LaUMoO₆ in P-31c, #163
functional: r²SCAN+U
absolute value of the spin moment μS at the Mo site (SOC included): 1.67 Bohr magnetons

Mg₃₀MnVO₃₂ in P4/mmm, #123
functional: r²SCAN+U
magnetic moment per atom: 0.03 μB/atom